Formula & Space group & Case & Method & Remark & Result \\
\hline
SiO2 on InGaZnO4 (both amorphous, model 2) & - & Ga atom (bonded to 3 O at 1.82 to 1.96 Å and 1 N at 1.91 Å; bonded to the added N; 4.1 Å into the amorphous InGaZnO4 from the interface) at an O vacancy with added N (charge +1; 2.2 Å into the amorphous InGaZnO4 from the interface) in a stack & HSE06 ΔSCF & atoms' shifts narrowly missed their lab check; one small model of the interface; includes a wider rearrangement of the stack; atoms move off their sites & Ga 2p binding energy shift relative to the average inside the defect-free amorphous InGaZnO4 0.37 eV \\
m-ZrO2 & - & Ge substituting for Zr paired with Si substituting for Zr, charge -2, C1 symmetry, local vibrational mode: the highest of 3 & DFT-r2SCAN & its lab check passed, but had no case like this; the structure may be metastable in r2SCAN & wave number within the harmonic approximation 921 cm⁻¹; harmonic frequency with the defect's ²⁸Si replaced by ³⁰Si 909 cm⁻¹ \\
HfSiO4 & I4_1/amd & antisite Si on the Hf sublattice paired with antisite Si on the Hf sublattice, charge +2, spin 1, about C1 symmetry, nucleus: O with 1 Si at 1.67 Å and 1 Hf at 2.16 Å, 2.84 Å from the atom with the most spin & PBEsol on HSE06 geometries & - & ¹⁷O isotropic hyperfine coupling constant -14.8 MHz; anisotropic part b of the ¹⁷O hyperfine interaction (A∥ = a_iso + 2b) -44.0 MHz; ¹⁷O quadrupole coupling constant -8.29 MHz; site spin magnetisation (Voronoi-cell integration) 0.622 electrons \\
In-Ga-Zn oxide (amorphous, 2:1:2 metal atomic ratio) & - & 14 Ga atoms, defect-free, melt-quenched sample 7 & DFT-r2SCAN & such values missed their lab check; a learned potential made the glass & ⁷¹Ga C_Q magnitude averaged over all sites 16.2 MHz; mean abs(C_Q) of ⁷¹Ga (7 sites, Ga–O CN = 4) 15.6 MHz; mean abs(C_Q) of ⁷¹Ga (7 sites, Ga–O CN = 5) 16.7 MHz \\
Cu & Fm-3m & randomly placed Ta atoms on Cu sites, 12.0 defects per 100 lattice sites & r²SCAN on PBEsol geometries & - & N(E_F) 0.43 states/(eV atom) \\
a-InGaO (In:Ga = 1:5) & - & O atom (bonded to 1 In and 2 Ga; 2.89 Å from the defect) at an O vacancy holding two H (charge 0; as two H on metals; the missing O was bonded to 3 Ga; nearest metals Ga at 1.9 Å, Ga at 2.0 Å, Ga at 2.1 Å, Ga at 3.7 Å and Ga at 3.9 Å) & HSE06 on r²SCAN geometries & such values missed their lab check; a learned potential made the glass & ¹⁷O QCC (C_Q) 7.18 MHz \\
gas-phase reaction Rh(Me-amd)3 → Rh(Me-amd)2 + Me-amd & - & Me-amd: N,N'-dimethylacetamidinato & a collision-limit estimate on ωB97M(2)//PBE0-D3(BJ) & not checked against measurements & log₁₀ of the upper-bound high-pressure-limit rate coefficient in s⁻¹ at 300 °C -2.9; log₁₀ of the upper-bound high-pressure-limit rate coefficient in s⁻¹ at 400 °C 0.6 \\
Ge_Si near the SiO2/Si3N4 interface & - & z = 0.9 Å into a-SiO2 (z = 0 at interface 2), bonding neighbors: 1 N, 3 O & TASK & one site in one model; the same calculation in HSE06 missed its lab check & effective Hubbard correlation energy U of the defect at charge -1 0.04 eV \\
cubic SrTiO3 & Pm-3m & interstitial Ag, with the pure elements as reservoirs & DFT-HSE06 & a lower state may be missing; not checked against measurements & formation energy with the Fermi level at midgap 4.87 eV; favoured charge state with the Fermi energy at the middle of the band gap 1 e; defect formation energy at the valence band maximum (q = +3) 0.30 eV; defect formation energy at the valence band maximum (q = +2) 1.57 eV; defect formation energy at the valence band maximum (q = +1) 3.20 eV \\
ZrSiO4 & I41/amd & P on Si's site next to a vacancy of Zr, charge 0, spin 1/2, about C1 symmetry, nucleus: O with 1 Si at 1.70 Å and 1 Zr at 2.38 Å, with the most spin & r²SCAN on HSE06 geometries & this charge is never the stable one & ¹⁷O quadrupole coupling constant -13.7 MHz; site spin magnetisation (Voronoi-cell integration) 0.824 electrons \\
ordered Hf0.5Zr0.5O2 & Pc & Sb substituting for Hf, polar orthorhombic phase, Hf and Zr in alternate (001) planes, charge 0, spin 1/2, about C1 symmetry, nucleus: Zr with 7 O at 2.05 to 2.31 Å, 3.6 Å from the atom with the most spin & DD-PBE0 on HSE06 geometries & this charge is never the stable one & C_Q(⁹¹Zr) -22.0 MHz; site spin magnetisation (Voronoi-cell integration) 0.006 electrons \\
In-Ga-Zn oxide (amorphous, 3:2:1 metal atomic ratio) & - & In atom (bonded to 5 O; to 6 O without the defect; 2.53 Å from the defect) at an O vacancy with two H 2.1 and 4.1 Å away (charge +2; as one H on metal and a hydroxyl; the missing O was bonded to 1 In and 2 Ga; the metals nearest to the vacant site are Ga at 2.4 Å, In at 2.5 Å, Ga at 2.6 Å, In at 3.2 Å and In at 3.3 Å) & LAK on r²SCAN geometries & such values missed their lab check, which had only other elements; a learned potential made the glass; the sign means little, as η is near 1 & C_Q (e²qQ/h) of ¹¹⁵In 151 MHz \\